Computed values

- CuMn2O5(OH) (No. 31): DFT-r2SCAN density 5.27 g cm⁻³, formation energy with respect to competing phases 35 meV atom⁻¹, cohesive energy E_c 4.46 eV per atom
- Hf3SnN (No. 63): DFT-r2SCAN density 12.64 g cm⁻³, formation energy with respect to competing phases 13 meV atom⁻¹, cohesive energy E_c 6.48 eV per atom, density of states at the Fermi energy 0.46 per eV per atom
- SrLaN2 (C2/m): DFT-r2SCAN density 5.32 g cm⁻³, formation energy with respect to competing phases 37 meV atom⁻¹, cohesive energy E_c 4.89 eV per atom, density of states at the Fermi energy 0.198 per eV per atom
- L12 TaIr3: DFT-PBE density 20.84 g cm⁻³, cohesive energy E_c 8.22 eV per atom, density of states at the Fermi energy 0.33 per eV per atom; vs experimental value: density = 20.6 g/cm³ (approximate)
- Y3CoNi2Ga3 (No. 189), NM calculation: DFT-r2SCAN density 6.83 g cm⁻³, cohesive energy E_c 4.41 eV per atom, density of states at the Fermi energy 0.77 per eV per atom
- CoNi3N (No. 221): DFT-r2SCAN density 8.09 g cm⁻³, formation energy with respect to competing phases 95 meV atom⁻¹, cohesive energy E_c 4.61 eV per atom, density of states at the Fermi energy 0.97 per eV per atom
- CuCoF3 (No. 167): r2SCAN+U density 5.18 g cm⁻³, formation energy with respect to competing phases 177 meV atom⁻¹
- HfIrAs (No. 186): DFT-r2SCAN density 14.09 g cm⁻³, formation energy with respect to competing phases 204 meV atom⁻¹, cohesive energy E_c 6.25 eV per atom, density of states at the Fermi energy 0.14 per eV per atom
- AgAuF4 (I4/mcm): DFT-r2SCAN density 7.17 g cm⁻³, formation energy with respect to competing phases -87 meV atom⁻¹, cohesive energy E_c 2.93 eV per atom
- Hf3Sn2Se8 (No. 166): r2SCAN+rVV10 density 6.33 g cm⁻³, formation energy with respect to competing phases 45 meV atom⁻¹, cohesive energy E_c 4.91 eV per atom
- Zr2Tl3C (No. 194): DFT-r2SCAN density 9.99 g cm⁻³, formation energy with respect to competing phases 115 meV atom⁻¹, cohesive energy E_c 4.60 eV per atom, density of states at the Fermi energy 0.41 per eV per atom
- Sn2BrF3 (No. 63): r2SCAN+rVV10 density 5.02 g cm⁻³, formation energy with respect to competing phases 13 meV atom⁻¹, cohesive energy E_c 3.89 eV per atom
- Be2AlB2 (No. 166): DFT-r2SCAN density 2.46 g cm⁻³, formation energy with respect to competing phases 186 meV atom⁻¹, cohesive energy E_c 4.61 eV per atom, density of states at the Fermi energy 0.21 per eV per atom
- Li2Cu2IrO6 (No. 12): DFT-r2SCAN density 6.31 g cm⁻³, formation energy with respect to competing phases 58 meV atom⁻¹, cohesive energy E_c 4.32 eV per atom
- Li3Ca2Cu2As3 (No. 194): r2SCAN+rVV10 density 4.25 g cm⁻³, formation energy with respect to competing phases 23 meV atom⁻¹, cohesive energy E_c 3.55 eV per atom
- Sr2SBr2 (No. 186): DFT-r2SCAN density 3.61 g cm⁻³, formation energy with respect to competing phases 36 meV atom⁻¹, cohesive energy E_c 4.24 eV per atom
- Rb2CoO2 (I4/mmm): r2SCAN+rVV10 density 3.89 g cm⁻³, cohesive energy E_c 3.79 eV per atom
- CoPO3F (P63mc): r2SCAN+rVV10 density 3.90 g cm⁻³, formation energy with respect to competing phases 11 meV atom⁻¹, cohesive energy E_c 5.15 eV per atom
- LaBiNi2O6 (No. 146): DFT-r2SCAN density 8.25 g cm⁻³, formation energy with respect to competing phases 14 meV atom⁻¹, cohesive energy E_c 5.08 eV per atom
- Cs2KNbSn5 (No. 63): DFT-r2SCAN density 4.54 g cm⁻³, formation energy with respect to competing phases 99 meV atom⁻¹, cohesive energy E_c 2.99 eV per atom, density of states at the Fermi energy 0.37 per eV per atom
- Ca3Sc2Si3O12 (Ia-3d): DFT-r2SCAN density 3.52 g cm⁻³, formation energy with respect to competing phases -41 meV atom⁻¹, cohesive energy E_c 6.58 eV per atom
- LiCoCrO4 (No. 76): DFT-r2SCAN density 4.65 g cm⁻³, cohesive energy E_c 4.94 eV per atom, density of states at the Fermi energy 0.201 per eV per atom
- TlSbTe2 (P-3m1): r2SCAN+rVV10 density 7.13 g cm⁻³, cohesive energy E_c 2.76 eV per atom, density of states at the Fermi energy 0.022 per eV per atom; vs experimental value: TlSbTe2 (R-3m): density = 7.34 g/cm³ (X-ray density)
- CsRbAu2 (No. 166): DFT-PBE density 5.28 g cm⁻³, formation energy with respect to competing phases 12 meV atom⁻¹, cohesive energy E_c 2.18 eV per atom